Relaxed structures from a DFT study of Cd on W's site in free-standing monolayer 2H-WS2

They can include metastable forms and reference structures, such as a clean host or a free molecule. Learned potentials proposed many of the starting structures, and made any amorphous part.

A slab (CdS72W35, charge -2), relaxed in HSE06:
108
Lattice="18.9535 0 0 -9.4768 16.4142 0 0 0 19" pbc="T T F"
S 6.327 1.825 7.943
S 9.479 1.825 7.943
S 12.635 1.824 7.943
S -0.003 2.038 7.894
S -1.593 4.636 7.934
S 1.596 4.623 7.937
S 4.745 4.566 7.943
S 7.901 4.561 7.943
S 11.057 4.56 7.943
S 14.214 4.56 7.943
S -3.161 7.314 7.938
S 0.001 7.325 7.936
S 3.16 7.312 7.937
S 6.32 7.296 7.943
S 9.478 7.296 7.943
S 12.635 7.295 7.942
S -4.723 10.019 7.938
S -1.575 10.033 7.936
S 1.571 10.032 7.937
S 4.72 10.016 7.938
S 7.897 10.03 7.943
S 11.056 10.03 7.943
S -6.258 12.716 7.934
S 3.125 12.747 7.935
S 6.251 12.711 7.932
S -3.133 12.752 7.936
S -0.003 12.758 7.937
S -7.713 15.392 7.894
S 7.697 15.387 7.895
S -4.674 15.484 7.937
S -1.564 15.495 7.937
S 1.557 15.493 7.938
S 4.657 15.472 7.932
S 3.163 1.826 7.959
S 15.818 1.812 7.972
S 9.479 12.792 7.972
Cd 0.005 0.002 9.497
W 4.747 2.74 9.501
W 7.903 2.738 9.5
W 11.057 2.736 9.5
W 14.217 2.735 9.5
W -1.572 2.844 9.501
W 1.611 2.823 9.501
W -3.17 5.505 9.5
W 0 5.522 9.5
W 3.168 5.505 9.501
W 6.323 5.475 9.5
W 9.479 5.472 9.5
W 12.636 5.473 9.5
W -4.736 8.208 9.5
W -1.579 8.223 9.5
W 1.579 8.221 9.5
W 4.734 8.207 9.5
W 7.898 8.208 9.5
W 11.058 8.207 9.5
W -6.294 10.916 9.5
W -3.145 10.935 9.5
W -0.002 10.941 9.5
W 3.141 10.932 9.5
W 6.29 10.913 9.5
W 9.477 10.945 9.5
W -7.8 13.63 9.501
W 4.685 13.648 9.5
W 7.796 13.615 9.5
W -4.695 13.653 9.5
W -1.567 13.671 9.5
W 1.561 13.668 9.5
W -6.226 16.398 9.501
W -3.125 16.405 9.5
W -0.002 16.411 9.5
W 3.119 16.405 9.5
W 6.212 16.358 9.5
S 3.163 1.826 11.042
S 15.818 1.812 11.028
S 9.479 12.793 11.029
S 6.327 1.825 11.057
S 9.479 1.825 11.058
S 12.635 1.824 11.057
S -0.003 2.037 11.106
S -1.593 4.636 11.067
S 1.596 4.624 11.064
S 4.745 4.567 11.057
S 7.901 4.561 11.057
S 11.057 4.56 11.057
S 14.214 4.559 11.058
S -3.161 7.314 11.062
S 0.001 7.325 11.065
S 3.16 7.312 11.064
S 6.32 7.297 11.058
S 9.478 7.296 11.057
S 12.635 7.295 11.058
S -4.723 10.019 11.062
S -1.575 10.033 11.064
S 1.571 10.032 11.064
S 4.719 10.016 11.063
S 7.897 10.03 11.058
S 11.056 10.029 11.058
S -6.258 12.716 11.067
S 3.125 12.747 11.065
S 6.251 12.711 11.069
S -3.133 12.752 11.065
S -0.003 12.758 11.064
S -7.714 15.393 11.106
S 7.699 15.388 11.104
S -4.674 15.484 11.064
S -1.564 15.495 11.063
S 1.557 15.493 11.063
S 4.657 15.472 11.069

A slab (CdS72W35, charge +2), relaxed in rev-vdW-DF2:
108
Lattice="19.0394 0 0 -9.5197 16.4886 0 0 0 19" pbc="T T F"
S 3.153 1.82 7.94
S 6.352 1.84 7.916
S 9.521 1.838 7.915
S 12.688 1.839 7.92
S 15.886 1.82 7.943
S -0.001 2.053 7.878
S 4.769 4.581 7.915
S 7.937 4.582 7.918
S 11.104 4.581 7.919
S 14.27 4.58 7.919
S -1.608 4.661 7.913
S 1.607 4.661 7.912
S -3.181 7.346 7.915
S 3.181 7.347 7.914
S 6.352 7.325 7.913
S 9.52 7.325 7.918
S 12.687 7.324 7.915
S 0 7.359 7.912
S -4.748 10.061 7.915
S -1.582 10.079 7.914
S 1.583 10.08 7.914
S 4.748 10.062 7.916
S 7.937 10.069 7.918
S 11.102 10.069 7.917
S -6.287 12.765 7.912
S -3.146 12.809 7.912
S 0.001 12.82 7.915
S 3.147 12.81 7.915
S 6.286 12.766 7.915
S 9.519 12.848 7.942
S -7.741 15.461 7.877
S 7.739 15.461 7.879
S -4.678 15.55 7.912
S -1.566 15.57 7.916
S 1.568 15.57 7.918
S 4.678 15.55 7.916
Cd 0 -0.001 9.508
W 6.382 0.006 9.495
W 9.52 0.008 9.498
W 12.658 0.006 9.5
W 4.76 2.748 9.495
W 14.279 2.748 9.499
W 7.937 2.75 9.496
W 11.102 2.75 9.498
W -1.588 2.86 9.498
W 1.587 2.859 9.496
W 0 5.545 9.496
W 3.196 5.524 9.494
W 6.35 5.499 9.495
W 9.52 5.496 9.496
W 12.689 5.499 9.497
W 15.843 5.524 9.497
W 4.767 8.24 9.495
W 7.933 8.24 9.496
W 11.107 8.24 9.496
W 14.273 8.24 9.496
W -1.588 8.258 9.496
W 1.588 8.258 9.495
W -3.162 10.984 9.496
W 0 10.992 9.496
W 3.162 10.984 9.497
W 6.334 10.959 9.498
W 9.52 10.992 9.497
W 12.706 10.959 9.496
W -7.837 13.684 9.497
W -4.717 13.716 9.496
W -1.574 13.735 9.497
W 1.574 13.735 9.499
W 4.717 13.716 9.5
W 7.837 13.684 9.5
W -6.249 16.433 9.497
W 6.249 16.434 9.5
S 3.155 1.821 11.052
S 6.351 1.84 11.074
S 9.519 1.839 11.079
S 12.687 1.841 11.078
S 15.886 1.822 11.056
S 0.001 2.059 11.121
S 4.769 4.581 11.074
S 7.936 4.582 11.073
S 11.103 4.583 11.075
S 14.27 4.582 11.077
S -1.608 4.663 11.081
S 1.609 4.663 11.079
S -3.181 7.347 11.077
S 3.181 7.346 11.076
S 6.352 7.325 11.077
S 9.52 7.325 11.074
S 12.687 7.325 11.078
S 0 7.359 11.079
S -4.748 10.061 11.077
S -1.583 10.078 11.078
S 1.582 10.078 11.079
S 4.748 10.06 11.077
S 7.938 10.068 11.076
S 11.102 10.068 11.075
S -6.286 12.765 11.08
S -3.147 12.809 11.08
S -0.001 12.819 11.08
S 3.146 12.808 11.082
S 6.286 12.764 11.083
S 9.521 12.847 11.054
S -7.735 15.46 11.121
S -4.677 15.55 11.08
S 7.739 15.46 11.123
S -1.568 15.57 11.077
S 1.566 15.57 11.08
S 4.678 15.55 11.084

A slab (CdS72W35, charge +1, net moment 1 μB), relaxed in rev-vdW-DF2:
108
Lattice="19.0394 0 0 -9.5197 16.4886 0 0 0 19" pbc="T T F"
S 3.176 1.833 7.937
S 6.357 1.839 7.921
S 9.522 1.838 7.92
S 12.692 1.839 7.923
S 15.889 1.811 7.948
S -0.001 2.033 7.883
S 1.608 4.647 7.92
S 4.771 4.586 7.921
S 7.939 4.584 7.922
S 11.106 4.582 7.923
S 14.275 4.58 7.921
S -1.605 4.657 7.916
S -3.179 7.346 7.92
S 3.179 7.344 7.919
S 6.353 7.327 7.92
S 9.521 7.327 7.923
S 12.69 7.327 7.921
S 0.001 7.356 7.917
S -4.747 10.063 7.92
S -1.583 10.079 7.918
S 1.581 10.076 7.919
S 4.745 10.059 7.92
S 7.939 10.073 7.923
S 11.104 10.073 7.922
S -6.288 12.769 7.916
S -3.148 12.811 7.917
S -0.003 12.819 7.919
S 3.142 12.806 7.917
S 6.28 12.762 7.917
S 9.514 12.857 7.95
S 7.709 15.443 7.86
S -7.757 15.469 7.882
S 4.672 15.546 7.918
S -4.691 15.557 7.92
S -1.57 15.57 7.919
S 1.564 15.569 7.92
W 6.381 0.004 9.499
W 9.518 0.006 9.5
W 12.654 0.002 9.5
W 14.284 2.749 9.5
W 1.607 2.833 9.499
W 4.771 2.755 9.499
W 7.94 2.753 9.5
W 11.105 2.75 9.5
W -1.568 2.852 9.499
W 0 5.542 9.499
W 3.194 5.524 9.499
W 6.354 5.5 9.499
W 9.522 5.498 9.5
W 12.692 5.498 9.5
W 15.847 5.524 9.499
W 4.763 8.24 9.5
W 7.934 8.243 9.5
W 11.107 8.243 9.5
W 14.276 8.242 9.5
W -1.587 8.257 9.499
W 1.588 8.255 9.5
W -3.162 10.986 9.5
W -0.001 10.992 9.5
W 3.16 10.982 9.5
W 6.329 10.957 9.5
W 9.522 10.997 9.5
W 12.708 10.963 9.5
W -7.831 13.704 9.5
W -4.72 13.717 9.5
W -1.576 13.736 9.5
W 1.571 13.734 9.5
W 4.711 13.712 9.501
W 7.827 13.684 9.501
W 6.245 16.428 9.499
W -6.261 16.464 9.5
Cd 9.483 16.464 9.498
S 3.176 1.833 11.062
S 6.357 1.839 11.078
S 9.521 1.838 11.079
S 12.692 1.84 11.077
S 15.89 1.812 11.05
S -0.001 2.033 11.114
S 1.608 4.647 11.078
S 4.771 4.586 11.078
S 7.939 4.584 11.077
S 11.106 4.582 11.076
S 14.275 4.58 11.078
S -1.605 4.657 11.082
S -3.178 7.346 11.079
S 3.179 7.344 11.08
S 6.353 7.327 11.079
S 9.521 7.327 11.076
S 12.69 7.327 11.078
S 0.001 7.356 11.082
S -4.747 10.063 11.079
S -1.583 10.078 11.081
S 1.58 10.076 11.081
S 4.745 10.058 11.08
S 7.939 10.072 11.077
S 11.104 10.073 11.078
S -6.288 12.77 11.083
S -3.149 12.811 11.082
S -0.003 12.819 11.081
S 3.141 12.806 11.084
S 6.279 12.761 11.084
S 9.514 12.857 11.051
S 7.71 15.443 11.14
S -7.756 15.47 11.117
S 4.673 15.547 11.083
S -4.691 15.557 11.079
S -1.57 15.57 11.081
S 1.564 15.569 11.081

A slab (CdS72W35, net moment 2 μB), relaxed in rev-vdW-DF2:
108
Lattice="19.0394 0 0 -9.5197 16.4886 0 0 0 19" pbc="T T F"
S 3.158 1.823 7.947
S 6.351 1.837 7.924
S 9.52 1.836 7.923
S 12.69 1.836 7.924
S 15.885 1.821 7.948
S 0.002 2.055 7.875
S 4.766 4.582 7.924
S 7.935 4.581 7.925
S 11.105 4.581 7.925
S 14.274 4.58 7.924
S -1.605 4.657 7.919
S 1.606 4.657 7.919
S -3.178 7.347 7.921
S 3.178 7.347 7.921
S 6.35 7.326 7.923
S 9.52 7.325 7.925
S 12.69 7.326 7.923
S 0 7.36 7.919
S -4.747 10.063 7.921
S -1.582 10.079 7.92
S 1.581 10.079 7.92
S 4.746 10.062 7.92
S 7.935 10.07 7.924
S 11.104 10.07 7.924
S -6.291 12.77 7.92
S -3.147 12.809 7.919
S -0.001 12.819 7.92
S 3.145 12.808 7.918
S 6.289 12.769 7.918
S 9.52 12.843 7.947
S -7.742 15.462 7.874
S 7.741 15.46 7.875
S -4.685 15.551 7.919
S -1.568 15.568 7.921
S 1.568 15.568 7.921
S 4.683 15.55 7.919
Cd -0.002 0.001 9.499
W 6.382 0 9.501
W 9.519 0.002 9.501
W 12.657 -0.001 9.501
W 4.762 2.75 9.501
W 7.936 2.75 9.501
W 11.105 2.749 9.501
W 14.279 2.748 9.501
W -1.584 2.849 9.501
W 1.588 2.85 9.501
W -3.191 5.527 9.501
W 0 5.547 9.501
W 3.191 5.528 9.501
W 6.349 5.497 9.501
W 9.52 5.496 9.501
W 12.691 5.497 9.501
W 4.761 8.243 9.501
W 7.933 8.241 9.501
W 11.106 8.241 9.501
W 14.277 8.243 9.501
W -1.588 8.259 9.501
W 1.587 8.259 9.501
W -6.329 10.962 9.501
W -3.162 10.985 9.501
W 0 10.992 9.501
W 3.161 10.984 9.501
W 6.328 10.961 9.5
W 9.519 10.99 9.5
W -7.847 13.691 9.5
W -4.717 13.715 9.501
W -1.574 13.734 9.501
W 1.574 13.734 9.501
W 4.715 13.714 9.5
W 7.845 13.688 9.5
W -6.26 16.439 9.5
W 6.26 16.435 9.5
S 3.158 1.823 11.054
S 6.351 1.837 11.078
S 9.52 1.836 11.078
S 12.69 1.836 11.078
S 15.885 1.821 11.053
S 0.001 2.054 11.125
S 4.766 4.581 11.078
S 7.935 4.581 11.077
S 11.105 4.581 11.077
S 14.274 4.58 11.078
S -1.605 4.657 11.082
S 1.606 4.657 11.082
S -3.178 7.347 11.081
S 3.178 7.347 11.081
S 6.35 7.326 11.078
S 9.52 7.325 11.076
S 12.69 7.326 11.078
S 0 7.36 11.083
S -4.747 10.063 11.081
S -1.582 10.079 11.082
S 1.582 10.079 11.082
S 4.746 10.062 11.081
S 7.935 10.07 11.077
S 11.104 10.071 11.078
S -6.291 12.771 11.082
S -3.147 12.809 11.083
S 0 12.819 11.082
S 3.146 12.808 11.083
S 6.289 12.769 11.082
S 9.52 12.843 11.053
S -7.743 15.463 11.126
S 7.741 15.46 11.124
S -4.686 15.551 11.082
S -1.568 15.568 11.081
S 1.568 15.567 11.081
S 4.684 15.55 11.082

A slab (CdS72W35, charge -1, net moment 1 μB), relaxed in rev-vdW-DF2:
108
Lattice="19.0394 0 0 -9.5197 16.4886 0 0 0 19" pbc="T T F"
S 6.347 1.832 7.924
S 9.52 1.832 7.925
S 12.693 1.832 7.925
S 0 2.083 7.859
S 4.763 4.578 7.925
S 7.934 4.578 7.926
S 11.106 4.578 7.926
S 14.277 4.578 7.925
S -1.604 4.663 7.918
S 1.604 4.663 7.918
S 6.348 7.325 7.924
S 9.52 7.324 7.925
S 12.691 7.325 7.924
S -3.179 7.35 7.921
S 0 7.366 7.918
S 3.179 7.35 7.921
S -4.748 10.067 7.92
S -1.582 10.082 7.92
S 1.583 10.082 7.92
S 4.749 10.067 7.92
S 7.932 10.068 7.924
S 11.107 10.068 7.924
S -6.303 12.779 7.923
S -3.149 12.809 7.918
S 0 12.819 7.919
S 3.149 12.809 7.919
S 6.303 12.78 7.924
S 9.519 12.825 7.939
S -7.752 15.477 7.883
S -4.683 15.547 7.915
S 4.683 15.547 7.916
S 7.752 15.478 7.884
S -1.568 15.565 7.921
S 1.569 15.565 7.921
S 3.146 1.82 7.953
S 15.893 1.82 7.954
Cd 0.001 0.035 9.499
W 4.758 2.745 9.5
W 7.933 2.746 9.5
W 11.106 2.746 9.5
W 14.281 2.745 9.5
W -1.584 2.86 9.5
W 1.583 2.859 9.5
W -3.189 5.532 9.5
W 3.189 5.532 9.5
W 6.347 5.496 9.5
W 9.52 5.494 9.5
W 12.693 5.496 9.5
W 0 5.556 9.5
W -4.761 8.247 9.5
W 4.761 8.247 9.5
W 7.933 8.239 9.5
W 11.107 8.239 9.5
W -1.588 8.263 9.5
W 1.588 8.263 9.5
W -6.327 10.965 9.5
W -3.163 10.986 9.5
W 0 10.994 9.5
W 3.163 10.986 9.5
W 6.328 10.965 9.5
W 9.52 10.985 9.5
W -7.878 13.685 9.5
W -4.717 13.717 9.5
W -1.575 13.732 9.5
W 1.575 13.732 9.5
W 4.717 13.717 9.5
W 7.879 13.686 9.5
W -6.261 16.423 9.5
W 6.261 16.422 9.5
W -3.138 16.483 9.5
W 0 16.486 9.5
W 3.138 16.483 9.501
S 3.146 1.82 11.046
S 15.894 1.82 11.046
S 6.346 1.832 11.075
S 9.519 1.833 11.075
S 12.693 1.833 11.076
S 0 2.083 11.141
S 4.763 4.578 11.075
S 7.933 4.578 11.074
S 11.106 4.579 11.074
S 14.277 4.578 11.075
S -1.604 4.664 11.082
S 1.604 4.663 11.081
S 6.348 7.325 11.075
S 9.52 7.324 11.075
S 12.691 7.325 11.076
S -3.179 7.35 11.079
S 0 7.366 11.082
S 3.179 7.35 11.079
S -4.748 10.067 11.08
S -1.583 10.082 11.08
S 1.583 10.082 11.08
S 4.749 10.067 11.08
S 7.933 10.068 11.076
S 11.107 10.068 11.076
S -6.303 12.779 11.076
S -3.149 12.809 11.081
S 0 12.819 11.081
S 3.149 12.809 11.082
S 6.303 12.78 11.077
S 9.52 12.825 11.061
S -7.752 15.477 11.116
S -4.683 15.547 11.085
S 4.684 15.547 11.085
S 7.754 15.479 11.116
S -1.569 15.565 11.079
S 1.568 15.565 11.08

A slab (CdS72W35, charge -2), relaxed in rev-vdW-DF2:
108
Lattice="19.0394 0 0 -9.5197 16.4886 0 0 0 19" pbc="T T F"
S 3.158 1.822 7.949
S 6.349 1.833 7.925
S 9.52 1.832 7.926
S 12.691 1.834 7.925
S 0 2.053 7.877
S 4.762 4.582 7.925
S 7.934 4.58 7.927
S 11.106 4.58 7.927
S 14.277 4.581 7.925
S -1.602 4.655 7.917
S 1.602 4.653 7.918
S -3.175 7.348 7.92
S 3.175 7.347 7.92
S 6.347 7.328 7.926
S 9.52 7.328 7.927
S 12.693 7.328 7.926
S 0 7.361 7.918
S -4.744 10.065 7.92
S -1.58 10.08 7.919
S 1.581 10.08 7.919
S 4.744 10.065 7.92
S 7.933 10.074 7.925
S 11.106 10.074 7.925
S -6.29 12.774 7.918
S -3.144 12.808 7.918
S 0 12.817 7.919
S 3.145 12.808 7.918
S 6.29 12.774 7.918
S 9.52 12.844 7.95
S -7.738 15.461 7.875
S -4.688 15.548 7.918
S 4.687 15.549 7.918
S 7.741 15.462 7.877
S -1.569 15.565 7.921
S 1.569 15.565 7.921
S 15.884 1.822 7.951
Cd 0.003 -0.001 9.5
W 4.76 2.748 9.5
W 7.935 2.747 9.501
W 11.105 2.747 9.501
W 14.28 2.748 9.5
W -1.589 2.849 9.5
W 1.592 2.845 9.5
W -3.185 5.531 9.5
W 3.184 5.531 9.5
W 6.347 5.497 9.5
W 9.52 5.496 9.501
W 12.693 5.497 9.501
W 0 5.55 9.5
W -4.757 8.246 9.5
W 4.757 8.246 9.5
W 7.932 8.244 9.5
W 11.108 8.244 9.5
W -1.586 8.261 9.5
W 1.586 8.261 9.5
W -6.322 10.966 9.5
W -3.159 10.985 9.5
W 0 10.992 9.5
W 3.159 10.985 9.5
W 6.322 10.965 9.5
W 9.52 10.993 9.5
W -7.848 13.688 9.5
W -4.712 13.713 9.5
W -1.572 13.732 9.501
W 1.573 13.732 9.501
W 4.713 13.714 9.5
W 7.85 13.688 9.5
W -6.258 16.443 9.5
W 6.258 16.441 9.5
W -3.138 16.481 9.5
W 0 16.485 9.501
W 3.137 16.481 9.5
S 15.884 1.822 11.049
S 3.157 1.822 11.051
S 6.349 1.833 11.076
S 9.52 1.832 11.075
S 12.691 1.834 11.076
S 0 2.054 11.123
S 4.762 4.582 11.076
S 7.933 4.58 11.074
S 11.106 4.581 11.074
S 14.277 4.581 11.076
S -1.602 4.655 11.083
S 1.601 4.653 11.082
S -3.175 7.348 11.08
S 3.175 7.347 11.08
S 6.347 7.328 11.075
S 9.52 7.328 11.074
S 12.693 7.328 11.075
S 0 7.361 11.083
S -4.744 10.065 11.08
S -1.581 10.08 11.082
S 1.581 10.08 11.081
S 4.744 10.065 11.08
S 7.933 10.074 11.076
S 11.106 10.074 11.076
S -6.29 12.774 11.082
S -3.145 12.808 11.083
S 0 12.817 11.082
S 3.145 12.808 11.083
S 6.29 12.775 11.082
S 9.52 12.844 11.051
S -7.739 15.461 11.125
S -4.688 15.548 11.083
S 4.687 15.549 11.083
S 7.741 15.463 11.123
S -1.569 15.565 11.081
S 1.569 15.564 11.081
